DFT results

1. NiAs-type CrSb, (11-20) face, 8.0 Å thick film: DFT (r2SCAN) (remark: doubtful: it includes the strain energy of another functional's geometry) surface energy 1.05 J/m2
2. EuCd2As2 (#164), (0001) face, 7.1 Å thick film: DFT (r2SCAN) (remark: doubtful: it includes the strain energy of another functional's geometry) surface energy 0.52 J/m2
3. orthorhombic LaScO3 (Pnma), (100) surface, 5.8 Å film: DFT (PBEsol) surface energy 1.12 J/m2
4. Pt2Mo-type VNi2, (010) face, 8.9 Å thick film: DFT (PBEsol) (remark: doubtful: it includes the strain energy of another functional's geometry) surface energy 3.22 J/m2
5. wurtzite AlN (P63mc), (11-20) surface, 9.4 Å film: DFT (PBE) surface energy 2.22 J/m2
6. LiNbO3-type LiTaO3, (11-20) face, 7.8 Å thick film: DFT (PBE) surface energy 1.27 J/m2
7. RuCo5 (#10), (001) face, 18.6 Å thick film: PET-OMat-S (machine-learned potential) surface energy 2.18 J/m2
8. Rb2SbCl6 (Fm-3m), (111) surface, 17.5 Å film: DFT (PBEsol) surface energy 0.06 J/m2